Computed values

crystal, space group, case, functional, remark, result
interfacial W in the Ir(111)/bcc-Ta(110) coincidence-lattice supercell, -, "Γ = 1/0.77 atoms/nm², 6:5 interface supercell, twisted by 19.5°, Ta lattice strained 0.8% and -1.3%", RPBE, "the same calculation in r2SCAN missed its lab check; an idealized interface, with no sites tried inside the Ta; the conductor would break within itself first", Rice-Wang change in the work of separation per solute atom (negative if embrittling) (solute on the Ir fracture surface) -0.47 eV
reactant complex of the gas-phase protolysis Al(CH3CH(CH3)O)(CH3)2 + PH3 → Al(CH3)2(PH2) + CH3CH(CH3)OH, -, spin multiplicity 1, r²SCAN-D4//ωB97X-D3(BJ), not checked against measurements, enthalpy at 298 K relative to the separated reactants -40.1 kJ/mol
the reaction SiH3Cl* → SiH3* + Cl* on Ni/Si-terminated NiSi(111) precovered with 1.9 Me-amd per nm², -, "1.54 nm² cell, Me-amd: N,N'-dimethylacetamidinate", harmonic transition-state theory on RPBE//rev-vdW-DF2, "the saddle has no imaginary mode on a rigid slab; the layer rearranges into a higher form than its reference, and a lower one may exist; the search may have missed a lower arrangement of the layer; a lower path, on which other bonds change too, may exist; the barrier may be too low, as DFT didn't follow the whole path; getting through the layer probably has a higher barrier", "log10 of the reaction probability per collision from the gas (300 °C, if the layer doesn't block it) -9.0"
monoclinic ZrO2, P21/c, "Fe on Zr's site, net spin 5 μB at charge +1 and 4 μB at charge 0", r2SCAN meta-GGA, "the spin is unsure; from an extrapolated curve; such barriers missed their lab check, and real ones can be far lower", classical capture barrier from the configuration-coordinate curves (electron capture at charge +1) 2.47 eV